Computed values

Formula  System  Method  Remark  Threshold recoil energy [eV]  Ratio of the threshold recoil energy to the frozen-atom removal energy
bare a-HfO2 modified by 2:1 F-for-O replacement (0.8/nm²)  recoil ejection of F from the surface, F sitting 0.57 Å below the top atom, 2-fold coordinated to substrate Hf, kicked straight out along the normal, lateral cell area 1.19 nm², 0 K  r²SCAN molecular dynamics  not checked against measurements; the fragment may still share charge with the slab where its flight was stopped; a learned potential made the glass  9.08  1.22